Formula & System & Theory & Remark & Δ$_{r}$E for separately adsorbed species [eV] \\
\hline
reaction Al(iPr-amd)(CH3)* → Al(iPr-amd)* + CH3* on Al/Co-terminated CoAl(110) & iPr-amd: N,N'-diisopropylacetamidinate & rev-vdW-DF2 & this method puts whole depositions too far uphill & -0.49 \\